Simulation summary

[r2SCAN+rVV10//rev-vdW-DF2] CH2CHCH2* + O* -> CH2CCH2* + OH* on Cu (111) (remark: not checked against measurements): reaction energy (each species adsorbed separately) = 0.32 eV